First-principles data

Formula & Space group & Case & Theory & Remark & Result \\
\hline
ordered MoS$_{0.5}$Se$_{0.5}$Te & P3m1, no. 156 & - & r²SCAN+rVV10 & - & formation energy from the elements -0.56 eV/atom \\
Cu$_{2}$InBi & Pmm2, no. 25 & - & LDA & - & formation energy from the elements 0.27 eV/atom \\
Sb$_{2}$OS$_{2}$ & C2/m, no. 12 & - & OFR2 & - & directional harmonic mean hole mass ⟨1/m$_{h}$*⟩⁻¹ 1.574 m_0 \\
C$_{4}$H$_{5}$BrClN$_{3}$ & P$\bar{1}$, no. 2 & at p = 1.5 GPa & r²SCAN+D3(BJ) & - & d$_{max}$ from Br to its first coordination shell 1.879 angstrom; (V − V$_{0}$)/V$_{0}$ -8.244 % \\
YCrPd6 & P4/mmm & - & N12 & not the ground state; doubtful: it includes the strain energy of another functional's geometry & formation energy from the elements -0.40 eV/atom \\
CdH$_{12}$TeO$_{9}$ & R3, no. 146 & - & MACE-MPA-0 (machine-learned potential) & - & formation energy from the elements -1.22 eV/atom \\
Ga$_{2}$Se$_{2}$Te & I4$_{1}$md, no. 109 & -1% isotropic strain within the (100) plane & HSE06 & - & theoretical minimum direct band gap 2.691 eV; directional harmonic mean hole mass ⟨1/m$_{h}$*⟩⁻¹ 0.492 m_0; energy relative to the unstrained structure 0.968 meV atom⁻¹; half-trace of the in-plane stress tensor (compression negative) -0.588 GPa \\
Na$_{4}$HgP$_{2}$ & R$\bar{3}$m, no. 166 & uniaxial strain ε = +0.75% along [0001] & PBEsol & - & minimum optical phonon frequency ω$_{min}$ at the Γ point (imaginary modes negative) 47.66 cm-1 \\
ScCuAlSn & Pmmm & - & HSE12s & - & volume 18.1 A^3/atom \\
NaYIn$_{2}$I$_{6}$ & R3, no. 146 & - & HSE06 & - & theoretical band gap E$_{g}$ 3.52 eV \\
Bi$_{4}$As$_{2}$O$_{3}$ & P$\bar{3}$m1, no. 164 & - & SevenNet-l3i5+D3(BJ) (machine-learned potential) & - & C44 6.36 GPa; Poisson's ratio ν$_{H}$ in the Hill approximation 0.466 \\
HgF & I4/mmm, no. 139 & at p = 1 GPa & HSE06+D3 & doubtful: two programs disagree under rev-vdW-DF2 & theoretical band gap E$_{g}$ 2.27 eV \\